DFT results

* monoclinic hafnia in P21/c, monoclinic, (W_Hf + H_i) complex, charge +1, spin 1, about C1 symmetry, nucleus: O with 1 H at 0.98 Å, 1 W at 2.15 Å and 2 Hf at 2.20 to 2.25 Å, 2.15 Å from the atom with the most spin: DFT-HSE06 ¹⁷O principal hyperfine coupling constant (smallest in magnitude) 2.36 MHz, ¹⁷O principal hyperfine coupling constant (middle by magnitude) 3.49 MHz, ¹⁷O A-tensor eigenvalue of largest magnitude 5.87 MHz, core correction A1c to the ¹⁷O Fermi-contact hyperfine coupling 0.06 MHz